DFT results

## bare RuAl(110), surface Ru atom (bonded to 6 Al and 4 Ru, and to F of the adsorbate; level with the adsorbate-free surface's top heavy atom; one of 2 alike) beside reacted SF6 (split into F3S (on Ru), 2 × F (on Al and Ru) and F (on Al)), coverage 1.00 per nm²
PBEsol ΔSCF on r2SCAN+rVV10 geometries results
remark: its lab check passed, but had no case like this; other products may be lower
Ru 3d5/2 binding energy shift relative to the substrate peak: -0.08 eV